crystal	space group	case	method	remark	result
amorphous SiO2 with 4.1 OH/nm²	-	reaction SiMe2(nBu)(NMe2) → SiC8H21N(H)* (in which the surface's O-H bond parts, with what it took from the surface in brackets; SiMe2(nBu)(NMe2) = butyl(dimethylamino)dimethylsilane), 1.45 nm² supercell	r2SCAN+rVV10	one patch of a glass that a learned potential made; the slab has a lower form	length of the new N-H bond in the product 1.09 Å
surface reaction cyclo[CH2CH2CHCHCH](ads) → CpH(ads) + H(ads) on Rh(111)	-	-	optB88-vdW//rev-vdW-DF2	not checked against measurements	ΔE of reaction with adsorbates at infinite separation -0.33 eV
Ru	P6_3/mmc	under equibiaxial tensile strain in the (10-10) plane, relaxed along the normal	DFT-r2SCAN	past the first instability in r2SCAN	stiffness of the softest long-wavelength acoustic mode at 6% biaxial strain 111.8 GPa; stiffness of the softest long-wavelength acoustic mode at 8% biaxial strain 77.7 GPa; stiffness of the softest long-wavelength acoustic mode at 12% biaxial strain 17.7 GPa
ZnSe (zinc selenide)	F-43m	intrinsic-type stacking fault on the (111) plane, 2% biaxial compressive strain in the plane	LDA on r2SCAN geometries	not checked against measurements	planar fault energy 14.9 mJ/m²
wurtzite ZnO	P63mc	N on O's site, net spin 2 μB at charge +1 and 1 μB at charge 0	HISS	one charge is never the lowest (negative U); such values missed their lab check	photon energy of vertical emission on electron capture at charge +1, if radiative 1.36 eV; vertical excitation energy from the defect level to the CBM, initial charge state 0 3.45 eV; vertical hole photoionization energy of the defect in charge state +1 2.10 eV
amorphous InGaZnO4	-	O atom (bonded to 3 Ga; 3.76 Å from the defect) at an O vacancy holding one H (charge -1; as H on metal; the missing O was bonded to 3 In and 1 Ga; nearest metals Ga at 2.0 Å, Ga at 2.2 Å, In at 2.3 Å, In at 2.3 Å and In at 2.9 Å)	DFT-r2SCAN	not checked against measurements; a learned potential made the glass; metals trap two of the electrons, and in HSE06 such forms are almost never as stable as charge +1; includes a lasting rearrangement of the glass; without the cell's charged background, about 0.2 eV higher per unit of positive charge; with the core hole its sign may differ	initial-state O 1s core-level shift (CLS) from the mean O binding energy in the defect-free film 0.66 eV; ΔEB(O 1s, initial state) with respect to the same site in the defect-free cell -0.07 eV
oxygen vacancy (V_O) in amorphous indium zinc oxide with In:Zn = 1:1	-	mean over samples	DD-PBE0 + transition-state theory with r2SCAN prefactors	a learned potential made the glass; not checked against measurements	Ea(D) of the defect (q = +2, 100–400 °C) 1.21 eV
gaseous COCl2	-	name: carbonyl chloride	binary-encounter-Bethe (BEB) theory on Hartree-Fock orbitals with an ωB97M-V threshold	not checked against measurements	total electron-impact ionization cross section Q_ion(12 eV) 0.0195 Å²; total electron-impact ionization cross section Q_ion(15 eV) 0.590 Å²; total electron-impact ionization cross section Q_ion(20 eV) 2.26 Å²; total electron-impact ionization cross section Q_ion(30 eV) 5.03 Å²; total electron-impact ionization cross section Q_ion(50 eV) 7.57 Å²; total electron-impact ionization cross section Q_ion(70 eV) 8.28 Å²
B-Nb2O5	C2/c	Sc on Nb's site, with the pure elements as reservoirs	DFT-HSE06	a hybrid suits this metal reservoir poorly; not checked against measurements	defect formation energy with EF halfway between the VBM and CBM 0.73 eV; most stable charge state with the Fermi level at midgap -2 e; defect formation energy ΔHD,q (q = 0, EF = EV) 2.54 eV; defect formation energy ΔHD,q (q = -1, EF = EV) 3.72 eV; defect formation energy ΔHD,q (q = -2, EF = EV) 4.90 eV
Si dangling bond (backed by two Si and one Ge) with added F near the interface of HfO2/SiO2 on Si0.75Ge0.25(001) strained to Si	-	0.5 Å below interface 1 on the Si0.75Ge0.25 side, top SiO2/Si0.75Ge0.25(001) interface	DFT-r2SCAN	one site in one model; the site was built around H, so may be tight; a lower structure may be missing; not checked against measurements	F binding energy at fixed charge state q = 0 (free-atom reference, positive = bound) 5.80 eV; binding energy relative to an isolated F atom (positive if bound) with the Fermi level at the valence band maximum of Si0.75Ge0.25 5.80 eV; F binding energy relative to the gas-phase atom (positive when bound, EF midway between the VBM and CBM of Si0.75Ge0.25) 5.80 eV; fluorine binding energy referenced to the isolated atom in the n-type limit (Fermi energy at the CBM of Si0.75Ge0.25, positive if favorable) 5.57 eV
vacant O site near the interface of amorphous Al2O3 on bixbyite-phase In2O3(001)	-	4.8 Å into the bixbyite In2O3 from interface 2, total charge 0, reaction: the O vacancy + H2 → 2 H on its cations	r2SCAN+rVV10	one path at one site in one model; not checked against measurements	energy change from the isolated neutral site and gaseous H2 to the initial state 1.17 eV; TS energy referenced to the separated reactants, neutral site and gas-phase H2 1.80 eV; relative energy of the final state (zero: separated neutral site and H2 gas molecule) 0.42 eV
Ti5Si3 (titanium silicide)	P6_3/mcm	Sn impurity, Δμi ≤ 0 and vacancy E_f ≥ 0 as the only bounds on the rich limits, no limits from other compounds	DFT-r2SCAN	not checked against measurements; this route is in doubt	equilibrium interstitial diffusion activation energy Q in the Ti-rich limit, measured from its lowest-energy site 4.72 eV; equilibrium interstitial diffusion activation energy Q in the Si-rich limit, measured from its lowest-energy site 3.09 eV
elementary step AlCl3* → AlCl2* + Cl* at the Al/Co-terminated (110) surface of CoAl	-	-	r2SCAN+rVV10//rev-vdW-DF2	the same calculation in rev-vdW-DF2 missed its lab check; it probably has a faster way to split; DFT didn't follow the whole path; the slab's lower magnetic state isn't used	barrier height from the adsorbed reactant to the transition state 0.20 eV; transition-state energy referenced to the vapour-phase reactant -1.87 eV
aqueous cleavage of the Ge-O bond of GeH2(GeH3)-OH (a cluster model of germanium) by F⁻	-	plus 3 explicit H2O, etchant conc. 1 M, proceeding associatively	LC-ωPBE-D3(BJ)/SMD//B3LYP-D4	this method missed its lab check	ΔG of the reactant complex vs. separated reactants (25 °C) 31.2 kJ/mol; Gibbs free energy of the intermediate (adduct) relative to the separated reactants at 25 °C 53.1 kJ/mol; Gibbs free energy of the product complex relative to the separated reactants at 25 °C 39.1 kJ/mol
hexafluoroacetylacetone (enol) adsorbed on bare Co(0001)	-	coverage 0.68 per nm², intact	vdW-DF2	the same calculation in r2SCAN+rVV10 missed its lab check	adsorption energy E_ads (negative = exothermic) -0.38 eV
Si2N2O	Cmc2_1	substitutional Co impurity at the Si site (Co_{Si}), minimum-energy configuration at every charge state	DFT-r2SCAN	not checked against measurements	(-1/-2) defect level above the top of the valence band 3.18 eV; pressure coefficient of ε(-1/-2) − EV 31 meV/GPa; d[EC − ε(-1/-2)]/dP 35 meV/GPa
intermediate in the gas-phase ligand metathesis AlCl3 + AlH3 → AlHCl2 + AlH2Cl	-	spin singlet, original and newly formed bonds coexisting	PBE0-D3(BJ)//ωB97X-D3(BJ)	not checked against measurements	ΔH(298 K) relative to separated reactants -143.0 kJ/mol
reaction C2H6* → 2 CH3* on Si-terminated MnP-type RhSi(011) (axes b < a < c)	-	-	rev-vdW-DF2	this method missed its lab check	barrier height from the adsorbed reactant to the transition state 2.26 eV; transition-state energy referenced to the vapour-phase reactant 1.99 eV
ZrO2 with the monoclinic P21/c structure, Sb acceptors on 18.8% of the cation sublattice, O-site vacancies (4.69%) providing charge compensation	-	fully relaxed, single Zr26Sb6O61 SQS	DFT-PBEsol	not checked against measurements	pseudocubic short-axis length 5.187 Å; intermediate pseudocubic lattice constant 5.209 Å; maximum pseudocubic lattice parameter 5.396 Å
YRh5	P6/mmm	r2SCAN structure	r2SCAN with spin–orbit coupling + Boltzmann transport with a constant mean free path	the same calculation in r2SCAN missed its lab check	ordinary Hall coefficient R0 at 295 K in a weak field parallel to a (negative for electron-like carriers) 0.708 ×10⁻¹⁰ m³/C; low-field ordinary Hall coefficient RH at 295 K for B ∥ c 0.965 ×10⁻¹⁰ m³/C; orientation-averaged normal Hall coefficient at 295 K (low field, negative for n-type conduction) 0.794 ×10⁻¹⁰ m³/C
gaseous CF2Cl2	-	name: dichlorodifluoromethane	r2SCAN-D4//ωB97X-D3(BJ)	this method's mean absolute error is over its lab check's limit	vertical ionization energy 11.67 eV
HfF4(100) with one added HfF4 unit	-	ligand transfer F* + SiCl4 → Cl* + SiFCl3, which hands Cl to the added Hf atom (originally bonded to 6 F), 1.52 nm² cell	r2SCAN+rVV10	this method missed its lab check on barriers	intrinsic activation energy (relative to the adsorbed reactant) 0.67 eV; transition-state energy relative to the separated reactants 0.06 eV; reverse reaction barrier with the products still adsorbed 0.83 eV; highest overall barrier between any state and a later state, with the desorption step counted 0.68 eV
GeNb3S6	P6_3/mcm	r2SCAN-relaxed structure	PBEsol + Boltzmann transport with a constant mean free path	the same calculation in r2SCAN missed its lab check; so anisotropic that a polycrystal's value can lie far from the mean	apparent carrier concentration from the magnitude of the mean Hall coefficient at 295 K 0.504 ×10²² cm⁻³; μH/λ at 295 K (mean free path λ in nm) 3.58 cm² V⁻¹ s⁻¹
Ti(N(CH3)2)2(C2H5)Cl adsorbed on Al-terminated Al3Ti(110)	-	-	rev-vdW-DF2	-	net Bader charge of the adsorbate -1.51 e; work function change upon adsorption at one adsorbate per 1.87 nm² -0.56 eV; harmonic ν_max of the adsorbate 3055 cm⁻¹